Computed values

1. SmEr9Bi2Pt2Sn7Ge3O42 in P-3m1: r2SCAN formation enthalpy -2.55 eV atom⁻¹
2. InSnSiAs in R3m: HSE06 theoretical band-gap energy 0.80 eV